DFT results

LDA predicts that a TiPSe(100) slab (Immm) (10.0 Å thick film) has a density of states within about 0.2 eV of the Fermi energy of 0.386 states/eV per atom.
HSE06 gives a EuNiGe$_3$(100) slab (I4mm) (6.4 Å thick film) a density of states within about 0.2 eV of the Fermi energy of 0.341 states/eV per atom, a near-E$_F$ spin polarization of 3.60 % and a largest on-site spin moment of 6.934 μB.